PBEsol on r2SCAN+rVV10 geometries gives yttrium substituted on the hafnium site at the 180° domain wall on (010) in ferroelectric Pca2_1 Hf₀.₅Zr₀.₅O₂ (tetragonal pattern maintained, polar layers aligned, layer-by-layer cation ordering along c, -1% biaxial strain orthogonal to the polar axis, defect charge q = -1, located at (0, 0, 0) of the non-polar parent cell, one defect per 53 Å² of wall) (remark: not checked against measurements; uncorrected for its images' field, which can attract the wall) an abs(E_domain 1 − E_domain 2) of the defect of 0.000 eV.
HSE06 on r2SCAN+rVV10 geometries gives Al in place of Hf at the 180° domain wall on (010) in polar orthorhombic (Pca21) HfO2 (with the tetragonal pattern kept and the polar layers in register, at -1% biaxial strain across the polar axis, charge -1, defect at (0, 0, 0) of the non-polar parent's cell, one defect per 53 Å² of wall) (remark: not checked against measurements; uncorrected for its images' field, which can attract the wall) an abs(E_domain 1 − E_domain 2) of the defect of 0.000 eV.